Q: What does MS2 give for CdAl2O4 in P-42m?
A: The electron effective mass m* is 0.35 m_0.

Q: What does PBEsol give for KSrBi in #216?
A: The electron effective mass m* is 0.14 m_0.